First-principles data

3-hexyne adsorbed on amorphous Si3N4 with 4.3 NH2 and 4.3 NH per nm², coverage 0.86 per nm², intact by r2SCAN+rVV10 (remark: one small patch, and a learned potential made the glass; the surface is metastable, as it has a lower form; at best metastable, as a reacted form is lower in r2SCAN+rVV10) => net QTAIM charge of the adsorbate 0.00 e, adsorption-induced vacuum level shift -0.07 eV
the Σ77 (8-23)[11-2] symmetric tilt grain boundary in fcc Al by GGA-PBEsol (remark: not checked against measurements) => work of separation per unit area 1.83 J m⁻²
clean (0001) facet of Ru, reaction [C4H10O3P]H* + Hf(MeCp)2Me(OMe) → [C4H10O3P]Hf(MeCp)2(OMe)* + CH4 (Hf(MeCp)2Me(OMe) = methoxo(methyl)bis(methylcyclopentadienyl)hafnium) at a full inhibitor layer of butylphosphonic acid (bound by BuPO3H2 → PC4H10O3* + ½ H2; 5.7 per nm²), less one molecule per cell,, 1.57 nm² cell, gas at 10 Pa by transition-state theory on rev-vdW-DF2//r2SCAN+rVV10 (remark: not checked against measurements; from a constrained structure, not a true saddle; the reference layer relaxed to a lower form; with estimated vibrations) => decadic logarithm of the rate coefficient in s⁻¹ for reaction out of the adsorbed state at 250 °C -26.6
the reaction CH3OH* → CH3O* + H* on Co/Si-terminated CoSi2(110) by r2SCAN+rVV10//rev-vdW-DF2 (remark: the same calculation in rev-vdW-DF2 missed its lab check) => forward barrier E<sub>a</sub>,fwd, referenced to the adsorbed reactant 0.51 eV, TS energy vs. gas-phase reactant -0.28 eV
the reaction Si2H6* → SiH3SiH2* + H* on Mo(110) precovered with 10.7 O per nm², 1.12 nm² cell by rev-vdW-DF2 (remark: the layer has a lower arrangement that the search missed; the barrier may be too low, as DFT didn't follow the whole path) => transition-state Si–H bond length for the bond being broken 1.99 Å, magnitude of the TS imaginary frequency with the slab atoms held fixed 178 cm-1, q<sub>ads</sub>(TS), net Bader charge -0.18 e, ZPE correction to the forward barrier -0.06 eV
a regular Ga-O bond near the interface of amorphous Al2O3 on amorphous In3GaZn2O8, 0.4 Å into the amorphous Al2O3 from interface 1, total charge 0, reaction: Ga-O + H2 → Ga-H + H-O by r2SCAN + harmonic transition-state theory (remark: one path at one site in one model; only H's modes are counted; no tunnelling; not checked against measurements) => k<sub>f</sub>,H/k<sub>f</sub>,D at 125 °C 2.3, k<sub>f</sub>,H/k<sub>f</sub>,D at 400 °C 2.1, deuterium kinetic isotope effect (k<sub>H</sub>/k<sub>D</sub>) for the backward reaction at 125 °C 3.1, deuterium kinetic isotope effect (k<sub>H</sub>/k<sub>D</sub>) for the backward reaction at 400 °C 2.1
Cu in Fm-3m, manganese as a solute on the (100) face, unreconstructed, with the step along [011], on the vicinal (9 -1 1) surface with terraces 11.4 Å wide, one Mn per 7.6 Å of step, with Mn as an adatom on the terrace by r2SCAN+rVV10 on rescaled PBEsol geometries => Mn site moment, m(Mn) 4.4 μB
short-circuited TiN(111)/Al<sub>0.67</sub>Sc<sub>0.33</sub>N(0001)/TiN(111) capacitor with a wurtzite film and Ti-terminated electrodes, 8 cation planes thick, ordered alloy with zigzag chains of the rarer cation, rock-salt TiN strained to fit the film, single domain, with 1/3 N added for each outermost cation at its top interface by RPBE on r2SCAN+rVV10 geometries (remark: not checked against measurements; the electrode is strained by up to 5.6%; an interface reacted; carriers spilled into the film in r2SCAN+rVV10, so barriers and fields reflect a pinned band edge, not the interface) => up-minus-down polarization difference in n-type SBH, averaged over both electrodes 0.37 eV